Q: What does r²SCAN ΔSCF on r²SCAN+rVV10 geometries give for an N atom (in a molecule with no bond to the surface; bonded to 2 C and Si; accepting an H bond from N) of intact adsorbed SiMe3(NMe2) on a-Si3N4 with 4.3 NH2 sites and 4.3 NH sites per nm² of surface (coverage 0.86 per nm²) (remark: not checked against measurements; one small patch, and a learned potential made the glass; the surface is metastable, as it has a lower form)?
A: The binding-energy offset of the N 1s XPS peak from that of N bonded to 2 C and one Si in gas-phase N-(trimethylsilyl)dimethylamine is -0.56 eV, the initial-state shift ΔE_init(N 1s) relative to N bonded to 2 C and Si in a free Me3SiNMe2 molecule is 0.44 eV and the final-state contribution to the N 1s core-level shift relative to N bonded to 2 C and Si in gas-phase SiMe3(NMe2) is -1.00 eV.

Task: estimate the PBEsol ΔSCF on r²SCAN+rVV10 geometries result for an N atom (in C16H41HfN4; bonded to 2 C and Hf; one of 3 alike) of reacted Hf(NEt2)4 (turned into C16H41HfN4 (with H from the slab, on O)) on Si(100)-(2×1) with every dimer capped by one OH and one H, the OH groups aligned on one side of the row (coverage 0.42 per nm²) (remark: not checked against measurements; the surface is metastable, as it has a lower form; other products may be lower).
Answer: ΔBE N 1s vs. TDEAH(g), N bonded to 2 C and Hf -0.52 eV

Task: estimate the PBEsol ΔSCF on HSE06 geometries result for an N atom (bonded to 1 H at 1.01 Å and 2 Si at 1.71 to 1.75 Å; 5.1 Å from the defect's centre; 2.9 Å into the amorphous Si3N4 from the other interface) at an N vacancy (charge 0; spin moment 1 μB; 5.8 Å into the amorphous Si3N4 from the interface) in a stack of SiO2-covered Si3N4 (remark: atoms' shifts narrowly missed their lab check; one small model of the interface; the mean of any spin-split line; atoms move off their sites; a lower structure may be missing).
Answer: N 1s core-level shift relative to the same atom in the defect-free structure 0.10 eV

Q: What does PBEsol ΔSCF on HSE06 geometries give for an N atom (bonded to 1 H at 1.01 Å and 2 Si at 1.76 to 1.77 Å; 2.4 Å from the defect's centre; 1.2 Å into the amorphous Si3N4 from the interface) at an N vacancy (charge -1; 2.2 Å into the amorphous Si3N4 from the interface) in a stack of Si(111)–Si3N4 interface (remark: atoms' shifts narrowly missed their lab check; one small model of the interface)?
A: The N 1s core-level shift relative to the same atom in the defect-free structure is -0.30 eV, the initial-state part of the defect-induced N 1s BE shift (same atom, with vs. without the defect) is -0.11 eV and the core-hole screening contribution to the N 1s shift with respect to the same atom in the absence of the defect is -0.19 eV.